Pd1 Sb1 Se1 (space group #198)
functional: hybrid DFT (HSE06)
computed electronic band gap: 0.00 eV
experiment: Pd1 Sb1 Se1 (phase not stated): band gap = 0 eV (a metal, no gap)

Cl6 Co1 Mg2 (space group #162)
functional: hybrid DFT (HSE06)
computed electronic band gap: 4.54 eV

Ba3 O9 Sb2 Zn1 (space group #164)
functional: hybrid DFT (HSE06)
computed electronic band gap: 1.93 eV

Al1 Fe3 Ga1 (space group #166)
functional: hybrid DFT (HSE06)
computed electronic band gap: 0.00 eV